We ran HISS on a normal As-As bond close to the interface between Al<sub>2</sub>O<sub>3</sub> and the As-terminated GaAs(001) surface (1.0 Å into the GaAs from interface 1, the upper As-terminated (001) face of GaAs against Al2O3, at a site bonded to 1 As + 2 Ga) (remark: one site in one model; one charge is only metastable; the same calculation in HSE06 missed its lab check) and found that its transition level above valence band of GaAs (0/-1) is 1.72 eV.